Relaxed structures from a DFT study of SiH3(NMe2) adsorbed on bare InAs(110)

They can include metastable forms and reference structures, such as a clean host or a free molecule. Learned potentials proposed many of the starting structures, and made any amorphous part.

A slab (As30C2H9In30NSi), relaxed in r2SCAN+rVV10 with the first 24 atoms held:
73
Lattice="12.9027 0 0 0 12.1648 0 0 0 30" pbc="T T F"
As 2.15 1.718 5.001
As 6.451 1.719 5
As 10.752 1.718 5.001
As 2.151 7.801 5
As 6.451 7.801 5
As 10.752 7.801 5
In 0 0.429 5.724
In 4.301 0.43 5.723
In 8.601 0.43 5.723
In 0 6.512 5.723
In 4.301 6.512 5.723
In 8.602 6.512 5.723
In 2.15 3.001 7.326
In 6.451 3 7.326
In 10.753 3.001 7.326
In 2.151 9.083 7.326
In 6.451 9.083 7.326
In 10.752 9.083 7.326
As 0 4.536 7.421
As 4.301 4.535 7.42
As 8.602 4.535 7.42
As 0 10.617 7.421
As 4.301 10.618 7.421
As 8.602 10.618 7.421
As 6.46 1.518 9.539
As 10.752 1.518 9.547
In 4.288 6.11 9.542
In 8.606 6.102 9.544
As 2.156 1.522 9.551
In 12.894 6.097 9.554
As 6.451 7.648 9.572
As 2.139 7.654 9.569
As 10.747 7.659 9.578
In 0.002 12.142 9.573
In 4.308 12.141 9.573
In 8.607 12.123 9.608
As 4.289 4.534 11.646
As 8.615 4.505 11.639
In 6.445 3.018 11.722
As 12.898 4.501 11.654
As 4.321 10.625 11.743
As 12.894 10.614 11.737
In 2.149 2.994 11.764
In 10.746 2.961 11.773
In 2.16 9.1 11.815
In 6.485 9.088 11.823
In 10.726 9.095 11.836
As 8.595 10.676 11.824
In 4.288 0.491 13.386
In 12.879 0.452 13.407
In 8.638 6.433 13.362
In 0.059 6.451 13.355
In 4.311 6.471 13.369
In 8.521 0.417 13.677
As 2.125 1.748 14.114
As 10.748 1.765 14.121
As 6.378 1.879 14.074
As 6.486 7.704 14.104
As 10.801 7.688 14.1
As 2.176 7.767 14.119
H 8.691 9.573 14.993
H 5.908 10.656 15.007
H 10.144 10.523 15.344
C 9.146 10.261 15.706
N 8.322 11.482 15.822
Si 6.625 11.098 16.223
H 9.949 0.416 16.599
H 9.248 9.747 16.669
H 6.011 0.146 16.802
C 8.903 0.222 16.84
H 8.367 1.171 16.843
H 6.655 10.006 17.229
H 8.852 11.938 17.839

A slab (As30C2H9In30NSi), relaxed in r2SCAN+rVV10 with the first 24 atoms held:
73
Lattice="12.9027 0 0 0 12.1648 0 0 0 30" pbc="T T F"
As 2.15 1.718 5.001
As 6.451 1.719 5
As 10.752 1.718 5.001
As 2.151 7.801 5
As 6.451 7.801 5
As 10.752 7.801 5
In 0 0.429 5.724
In 4.301 0.43 5.723
In 8.601 0.43 5.723
In 0 6.512 5.723
In 4.301 6.512 5.723
In 8.602 6.512 5.723
In 2.15 3.001 7.326
In 6.451 3 7.326
In 10.753 3.001 7.326
In 2.151 9.083 7.326
In 6.451 9.083 7.326
In 10.752 9.083 7.326
As 0 4.536 7.421
As 4.301 4.535 7.42
As 8.602 4.535 7.42
As 0 10.617 7.421
As 4.301 10.618 7.421
As 8.602 10.618 7.421
As 2.158 1.521 9.549
As 6.462 1.518 9.543
As 10.752 1.519 9.546
In 4.294 6.106 9.546
In 8.605 6.098 9.548
In 12.898 6.101 9.549
As 6.454 7.649 9.572
As 2.144 7.653 9.568
As 10.747 7.656 9.576
In 0.002 12.143 9.574
In 4.31 12.142 9.573
In 8.609 12.122 9.612
As 0.002 4.498 11.64
In 6.446 3.003 11.736
As 4.298 4.533 11.653
As 8.605 4.51 11.651
As 4.32 10.619 11.741
As 12.896 10.617 11.74
In 2.157 2.995 11.759
In 10.744 2.974 11.764
In 2.158 9.097 11.814
In 6.491 9.095 11.818
In 10.734 9.088 11.836
As 8.608 10.676 11.831
In 0.064 6.438 13.348
In 4.287 0.479 13.387
In 12.886 0.461 13.405
In 8.629 6.446 13.371
In 4.313 6.477 13.37
In 8.552 0.411 13.693
As 2.134 1.753 14.109
As 6.387 1.842 14.084
As 10.764 1.789 14.111
As 6.477 7.727 14.108
As 10.81 7.676 14.095
As 2.172 7.763 14.117
H 8.822 9.607 14.956
H 6.631 10.549 15.314
H 10.281 10.508 15.398
C 9.268 10.254 15.712
N 8.455 11.48 15.845
C 7.052 11.118 16.146
H 6.459 12.021 16.296
H 9.317 9.691 16.652
H 8.454 1.724 16.944
H 10.566 0.46 16.967
H 6.998 10.495 17.045
Si 9.098 0.404 17.102
H 8.733 11.969 18.413

A slab (As30C2H9In30NSi), relaxed in r2SCAN+rVV10 with the first 24 atoms held:
73
Lattice="12.9027 0 0 0 12.1648 0 0 0 30" pbc="T T F"
As 2.15 1.718 5.001
As 6.451 1.719 5
As 10.752 1.718 5.001
As 2.151 7.801 5
As 6.451 7.801 5
As 10.752 7.801 5
In 0 0.429 5.724
In 4.301 0.43 5.723
In 8.601 0.43 5.723
In 0 6.512 5.723
In 4.301 6.512 5.723
In 8.602 6.512 5.723
In 2.15 3.001 7.326
In 6.451 3 7.326
In 10.753 3.001 7.326
In 2.151 9.083 7.326
In 6.451 9.083 7.326
In 10.752 9.083 7.326
As 0 4.536 7.421
As 4.301 4.535 7.42
As 8.602 4.535 7.42
As 0 10.617 7.421
As 4.301 10.618 7.421
As 8.602 10.618 7.421
In 12.899 0.001 9.562
As 2.151 1.546 9.556
As 6.453 1.547 9.565
As 10.748 1.549 9.566
In 4.31 6.083 9.558
In 8.605 6.073 9.569
In 12.898 6.08 9.562
As 2.153 7.624 9.557
As 6.458 7.633 9.565
As 10.75 7.632 9.564
In 4.301 12.162 9.566
In 8.602 12.159 9.566
As 4.306 4.529 11.691
As 8.614 4.532 11.717
As 12.896 4.522 11.696
As 0.001 10.624 11.693
As 4.295 10.621 11.713
As 8.603 10.62 11.715
In 2.151 3.001 11.786
In 6.46 3.003 11.801
In 10.757 2.975 11.82
In 2.141 9.088 11.781
In 6.448 9.093 11.797
In 10.758 9.091 11.796
In 4.3 0.433 13.413
In 8.613 0.429 13.418
In 4.303 6.504 13.379
In 8.596 6.52 13.401
In 12.878 6.496 13.385
In 0.023 0.349 13.497
As 2.157 1.745 14.1
As 6.457 1.718 14.128
As 10.769 1.698 14.145
As 2.136 7.77 14.09
As 6.439 7.804 14.125
As 10.75 7.807 14.126
H 0.404 11.108 15.145
H 4.194 11.036 15.588
H 3.31 9.564 16.018
C 3.64 10.53 16.403
Si 0.904 10.884 16.576
H 3.51 1.024 16.771
H 0.697 9.432 16.778
N 2.523 11.321 16.864
H 4.362 10.364 17.21
H 0.036 11.735 17.419
C 2.926 0.414 17.47
H 2.054 0.994 17.771
H 3.543 0.225 18.356
